formula  system  theory  remark  result
bare W(110) slab  Mo(CO)6 adsorbed on a full inhibitor layer of benzenethiol (bound by PhSH → C6H5S* + ½ H2; 2.0 per nm²), less one molecule per cell,, in-plane cell area 1.48 nm²  r2SCAN+rVV10  the adsorbed molecule has taken so much charge that it has all but reacted  closest approach of the molecule's C to any surface W atom 1.99 Å; precursor Mo height above the top non-hydrogen atom of the undisturbed layer 0.3 Å; net Bader charge on the adsorbed molecule -3.27 e
uncovered WC(0001) terminated by W  Mo(CO)6 adsorbed, in-plane cell area 0.88 nm²  r2SCAN+rVV10  -  closest approach of the molecule's C to any surface W atom 1.97 Å; closest approach of the molecule's O to any surface W atom 2.13 Å; maximum C-O bond elongation upon adsorption 17 %; net Bader charge on the adsorbed molecule -3.41 e